Simulation summary

[HISS] rhombohedral Na₂MnSnCl₆ (R3, #146): K_0 = 30 GPa
[optPBE-vdW] monoclinic Ga₄Al₂AsP₅ (Cm, #8): E_f = -0.5 eV/atom